compound  space group  system  functional  remark  result  expt.
wurtzite zinc oxide  P63mc  (10-10) face, t_film = 11.2 Å  PBE+D3(BJ)  -  calculated smallest direct gap 0.946 eV  bulk ZnO (wurtzite, P63mc): band gap 3.2 eV
AuCuSn2  P-3m1  -  PET-OMat-S (machine-learned potential)  -  average volume per atom 22 Å³ per atom  -
hafnium disulfide (HfS2)  -  Cl at the S position in a sheet, substituted fraction x = 1/24  hybrid DFT (HSE06)  doubtful  ionisation energy 4.9 eV  -
O9RuSr3TiZr  P3m1  -  DFT-PBEsol  -  compression modulus 180 GPa  -